Task: estimate the revTPSS result for InP (P-6m2, hexagonal) (remark: doubtful: it includes the strain energy of another functional's geometry).
Answer: total energy per atom referenced to the zinc-blende (B3) structure 308.4 meV atom⁻¹

Task: estimate the SCAN result for rock-salt ZnTe (Fm-3m, cubic) (remark: doubtful: it includes the strain energy of another functional's geometry).
Answer: total energy per atom referenced to the zinc-blende (B3) structure 337.6 meV atom⁻¹

Task: estimate the PET-OMat-S (machine-learned potential) result for BAs (Fm-3m, cubic).
Answer: total energy per atom referenced to the zinc-blende (B3) structure 910.0 meV atom⁻¹

Q: What does RPA@r²SCAN give for SiGe (P-3m1, trigonal)?
A: The total energy per atom referenced to the zinc-blende (B3) structure is 19.41 meV atom⁻¹.

Q: What does PET-OMat-S (machine-learned potential) give for hexagonal CdSe?
A: The total energy per atom referenced to the zinc-blende (B3) structure is 0.14 meV atom⁻¹.

Q: What does HSE03 give for BP (P-6m2, hexagonal) (remark: doubtful: it includes the strain energy of another functional's geometry)?
A: The total energy per atom referenced to the zinc-blende (B3) structure is 1465 meV atom⁻¹.

Q: What does HSE06 give for wurtzite GaP (P63mc, hexagonal) (remark: doubtful: it includes the strain energy of another functional's geometry)?
A: The total energy per atom referenced to the zinc-blende (B3) structure is 9.47 meV atom⁻¹.

Task: estimate the HSE06 result for CdO (Fm-3m, cubic) (remark: doubtful: it includes the strain energy of another functional's geometry).
Answer: total energy per atom referenced to the zinc-blende (B3) structure -34.28 meV atom⁻¹